Crystal  Space group  Method  EFG Vzz (Y) [×10²¹ V/m²]  Yttrium electric field gradient (EFG) asymmetry parameter
YRh6P4  P-6  DFT (r2SCAN)  -1.74  0.00